Simulation summary

Calculations on Nb3TaO8 [Cmmm, no. 65] (-0.5% uniaxial deformation along [001]) with PBEsol yield a maximum first-shell bond length around niobium of 2.075 Å and a strain averaged over the two transverse directions of 0.157 %.